RPBE//rev-vdW-DF2 gives NCCN_ad → 2 CN_ad on Mo(321) (remark: not checked against measurements) an energy of reaction with all species adsorbed separately of -1.43 eV.
PBEsol ΔSCF on r2SCAN+rVV10 geometries gives a surface Ru atom (bonded to 9 Ru, and to Br of the adsorbate; level with the adsorbate-free surface's top heavy atom; one of 4 alike) beside intact adsorbed TiBr4 on pristine ruthenium (0001) substrate (at a coverage of 0.99/nm²) (remark: its lab check passed, but had no case like this; partly dissociated, with a bond stretched by over 18%) a Ru 3d5/2 core-level binding energy (CLBE, Fermi-level reference, aligned to one measured peak) of 279.67 eV and a Ru 3d5/2 chemical shift referenced to the substrate's own Ru 3d5/2 line of -0.32 eV.
PBE0-D3(BJ) on r2SCAN+rVV10 geometries predicts that the reaction Si-O + HF → Si-F + H-O of one molecule with one Si-O bond in SiO2 glass (a single typical 1.63 Å bond between the attacked Si (bound to 4 O) and the leaving O (bound to 2 Si, bond angle 128°)) (remark: the same calculation in r2SCAN+rVV10 missed its lab check on reaction energies; a learned potential made the glass) has an E(product) − E(empty glass) − E(free molecule) of 0.39 eV.
ωB97M-V without VV10//ωB97X-D3(BJ) predicts that gaseous Cr(OH)2 (name: dihydroxochromium) has a magnitude of the dipole moment of 0.60 D.
ωB97M-V//ωB97X-D3(BJ) predicts that the gas-phase dissociative ionization e⁻ + MnOF2 → MnF2⁺ + O + 2 e⁻ (remark: not checked against measurements; unsure, as CCSD(T) disagrees) has an E_th (thermochemical, 0 K) of 13.57 eV.
DFT-HSE06 predicts that a Ga_Si-C_i pair in c-Si (minimum-energy configuration at every charge state) has a V_rel (q = 0) of 11.0 Å³, a lowest (most negative or least positive) strain derivative of the formation energy among defect orientations, (001) biaxial tension, q = 0 of -160 meV/%, a (dE_f/dε_∥)_max over orientations, (001) biaxial strain, tension positive, q = 0 of 66 meV/%, a minimum ∂E_form/∂ε over orientations, uniaxial tension along [110] with lateral relaxation, charge state 0 of -75 meV/% and a strain derivative of the defect formation energy for uniaxial stress along [110] (tensile strain positive), charge state 0, maximum over defect orientations of 99 meV/%.
ωB97M(2)//PBE0-D3(BJ) predicts that the gas-phase reaction Co(EtCp)2 + HF → Co(EtCp)F + EtCpH (remark: not checked against measurements; the saddle lies below the separated products; far from the other functionals; a ground state's spin is unsure; the products need a change of spin; the barrier from the reactants' complex may be much higher) has an enthalpy of activation at 298 K (one step, relative to separated reactants) of 138.7 kJ/mol.
DD-PBE0 on HSE06 geometries gives a V_Sr-H_i pair in tetragonal SrTiO3 (I4/mcm, #140) (charge 0, spin 1/2, about C1 symmetry, nucleus: O with 2 Ti at 1.90 to 2.06 Å and 2 Sr at 2.56 to 2.72 Å, 2.66 Å from the atom with the most spin) (remark: this charge is never the stable one; some of the distortion may be the host's own) a ¹⁷O Fermi contact term of -9.03 MHz, an anisotropic ¹⁷O hyperfine coupling constant b (A∥ = a + 2b) of -13.1 MHz, a ¹⁷O nuclear quadrupole coupling e²Qq/h of -1.88 MHz and a spin density integrated over the atom's Voronoi cell of 0.078 electrons.